Computed values

Q: What does DFT-LDA give for a hexagonal Al3AsSb2(10-10) slab (P6_3mc) (11.0 Å film)?
A: The electron affinity (EA) is 4.30 eV.

Task: estimate the DFT (PBEsol) result for a monoclinic Mg2Sc2MnS6(110) slab (C2/m) (10.4 Å film).
Answer: electron affinity (EA) 4.13 eV